Sc2C (P-3m1), V substituting for Sc, 1 in 18 / rev-vdW-DF2 (remark: doubtful: it includes the strain energy of another functional's geometry) / substitution energy: 0.67 eV
C1 Hf1 Ru3 (Pm-3m), point defect Zr_{Hf}, 1 of 8 replaced / r2SCAN+SOC / substitution energy: 0.12 eV
Ge7 Sn5 (P2), point defect P_{Ge} (site 4 of 4), 1 of 14 replaced / r²SCAN / substitution energy: 0.39 eV
LaGaBi2 (P6/mmm), Te substituting for Bi (next to 4 Bi and 4 La), 1 in 24 / HSE06 / substitution energy: -0.64 eV
Ge1 Se2 (I-42d), point defect Ti_{Ge}, 1 of 16 replaced / GGA-PBEsol / substitution energy: -1.59 eV
Ga4 La3 Pt4 (C2/m), point defect Ni_{Pt} (6-fold site), 1 of 12 replaced / PET-OMat-S (machine-learned potential) / substitution energy: 1.19 eV
Ga1 Hf5 Sb3 (P6_3/mcm), point defect Pb_{Sb}, 1 of 12 replaced / MACE-MPA-0 (machine-learned potential) / substitution energy: 1.08 eV
Au1 Bi1 In1 (C2/m), point defect As_{Bi}, 1 of 8 replaced / PET-OMAD-S (machine-learned potential) / substitution energy: 0.44 eV
Ba3 N2 Ni1 O1 (P4/mmm), point defect P_{O}, 1 of 4 replaced / GGA-PBEsol / substitution energy: 4.30 eV
D022 VAl3 (I4/mmm), point defect Sn_{Al} (site 2 of 2), 1 of 27 replaced / r2SCAN+SOC / substitution energy: 1.32 eV
Co3 V1 (Pm-3m), point defect Al_{Co}, 1 of 24 replaced / PET-OMat-S (machine-learned potential) / substitution energy: -0.44 eV
Al3 Ga1 In3 P7 (R3m), point defect Hg_{In} (site 1 of 3), 1 of 9 replaced / GGA-PBEsol (remark: doubtful: it relaxed to a cell whose proportions differ from the given one's by over 8%) / substitution energy: 1.19 eV